First-principles data

Crystal & Symmetry & System & Method & Remark & Result \\
\hline
monoclinic YAgW$_2$O$_8$ (110) & No. 12 & O-terminated, with O and YAgO$_2$ beneath, from the bulk band edges & r2SCAN & - & CBM depth below vacuum 3.27 eV \\
triclinic SbPS & No. 1 & - & r2SCAN+rVV10 & - & monolayer thickness t (top to bottom atomic plane) 2.70 Å; interlayer spacing in the crystal 5.19 Å; d$_{min}$ (interlayer, atom to atom) 3.39 Å \\
Cu2Cd0.25Mn0.75GeS4 & Pmn21 & random alloy & r2SCAN & - & atomic volume 19.2 Å³/atom \\
HgCd2Te3 & Cc & (101) surface, ending in HgCd2Te3 over HgCd2Te3, from the bulk band edges & HSE06 & - & ionization potential (IP) 5.57 eV \\
orthorhombic Cu$_2$CdSiTe$_2$S$_2$ & No. 42 & nitrogen-for-tellurium substitution, at the chemical potential limit most favorable to the defect & r2SCAN with HSE06 band edges & - & formation energy in the 0 charge state with the Fermi level at the valence band maximum 2.94 eV; formation energy in the -1 charge state with the Fermi level at the valence band maximum 3.07 eV \\
tetragonal Ag$_2$HgSiS$_4$ (001) & No. 121 & terminated by half a plane of Ag, with 2 S beneath & r2SCAN & - & direction-averaged surface stress (tensile positive) -0.1 N/m \\
baddeleyite-type hafnium(IV) oxide & - & carbon-for-oxygen substitution paired with a lithium interstitial & r2SCAN & - & (+1/0) thermodynamic transition level above the valence band edge 1.70 eV; (0/-1) thermodynamic transition level above the valence band edge 2.13 eV \\
Dy2O3 & P-3m1 & (0001) surface, ending in O over Dy & r2SCAN & - & Δz of surface O (positive away from the slab center) 0.03 Å \\
orthorhombic CuScSb$_2$S$_5$ & No. 36 & magnesium-for-scandium substitution & HSE06 & further charges may be stable & (0/-1) thermodynamic transition level above the valence band edge 0.03 eV; (0/-1) thermodynamic transition level below the conduction band edge 1.55 eV \\
orthorhombic perovskite scandium orthoaluminate & - & chlorine-for-oxygen substitution, 4c (0.46, 0.25, 0.62) & HSE06 & further charges may be stable & (+1/0) thermodynamic transition level above the valence band edge 5.96 eV; (+1/0) thermodynamic transition level below the conduction band edge 0.61 eV \\
Cu2CdSiS4 & I-42m & (103) surface, ending in Cu over S, from the bulk band edges & HSE06 & - & CBM depth below vacuum 3.69 eV \\
Ba4Mn3ScO12 & R-3m & (01-12) surface, ending in BaO over Ba & r2SCAN & - & Mn magnetic moment (topmost sites, within atomic spheres) 2.14 Bohr magnetons \\